Simulation summary

According to DFT (r2SCAN), α-phase Ga2O3 (space group R-3c) with 6.25% of the Ga atoms replaced by Ti (2.6×10²¹ cm⁻³) (dopants neutral and periodically arranged, cell fixed at undoped r2SCAN, Wyckoff site symmetry 1, no SOC) (remark: not checked against measurements; another form is close in energy, and other methods may prefer it) has a mean energy of the second-lowest majority-spin Ti d level in the conduction band (above the valence band edge) of 4.80 eV, a bottom of the second-lowest majority-spin Ti d level in the conduction band (above the valence band edge) of 4.70 eV, a top of the second-lowest majority-spin Ti d level in the conduction band (above the valence band edge) of 5.08 eV, a filling of the second-lowest majority-spin Ti d level in the conduction band of 0.0 % and a share on Ti of the second-lowest majority-spin Ti d level in the conduction band of 84 %.